First-principles data

[r2SCAN meta-GGA] TiMnGaC (space group P-3m1): bulk modulus B = 150 GPa
[r2SCAN+rVV10] RbKTl2I8 (space group I-4): atomic volume = 44.9 A^3/atom
[r2SCAN+rVV10] rhombohedral ZrScSb₂ (space group R-3m, No. 166) (remark: metallic, and in good metals electrons carry most of the heat): B/G = 1.91, longitudinal sound velocity = 4.78 km/s, S-wave velocity VS = 2.65 km/s, Debye sound velocity vD = 2.95 km/s, Debye temperature TD = 302 K, κph,min = 0.66 W/m·K
[r2SCAN meta-GGA] V2Mn3Al3 (space group Immm): ħω_p = 3.08 eV, root mean square (RMS) electron velocity on the Fermi surface = 3.36 ×10⁵ m/s, resistivity–mean free path product (ρλ) = 19.3 ×10⁻¹⁶ Ω m², smallest intraband plasma frequency = 0.84 eV, ωp,max = 4.16 eV, resistivity scaling figure of merit ρλ for the best axis = 11.9 ×10⁻¹⁶ Ω m²